DFT results

Compound  Case  Method  Remark  Loss of infrared intensity per cell, expressed as that of a single line of equal height [km/mol]
Si(100)-(2×1), with one NH2 and one H on each dimer, and every NH2 on the same side of the row  loss peak (mostly the Si-H stretch of SiH bonded to three Si) in the infrared difference spectrum (after less before, reacting groups only, field normal to the surface, 20 cm-1 line width) of the step N-H* + MoO2Cl2 → N-MoO2Cl* + HCl, 1.2 nm² cell  r2SCAN+rVV10  not checked against measurements; this method's intensities are noisy on Si and Ge, and weak ones by twofold or more; the product may have lower forms  46
a-SiO2 (4.1 OH/nm²)  loss peak (mostly the rock of CH3 bonded to N) in the infrared difference spectrum (after less before, reacting groups only, field normal to the surface, 20 cm-1 line width) of the step O-H* + O-Hf(NEtMe)3* → (O)2Hf(NEtMe)2* + HNEtMe (earlier: Hf(NEtMe)4 binds at O-H and loses NEtMe as HNEtMe), 1.5 nm² cell  r2SCAN+rVV10  not checked against measurements; one small patch, and a learned potential made the glass; the product may have lower forms  11
OH-covered monoclinic HfO2(-111) (2.3 terminal OH nm⁻², 2.3 bridging OH nm⁻²)  loss peak (mostly the O-H stretch of OH bonded to Hf) in the infrared difference spectrum (after less before, reacting groups only, field normal to the surface, 20 cm-1 line width) of the step O-H* + SiMe3Cl → O-SiMe3* + HCl, 1.3 nm² cell  r2SCAN+rVV10  not checked against measurements; the product may have lower forms  13
NH2/NH-terminated β-Si3N4(0001) (6.0 NH2 nm⁻², 6.0 NH nm⁻²)  loss peak (mostly the N-H stretch of NH bonded to two Si) in the infrared difference spectrum (after less before, reacting groups only, field normal to the surface, 20 cm-1 line width) of the step N-HfCl3* + NH3 → N-HfCl2(NH2)* + HCl (earlier: HfCl4 binds at N-H and loses Cl as HCl), 1.5 nm² cell  r2SCAN+rVV10  not checked against measurements; the product may have lower forms  13